Y-Ni-Pb compound YNiPb₃ (Cmmm) by LAK => density of states within about 0.2 eV of the Fermi level 0.492 states/eV per atom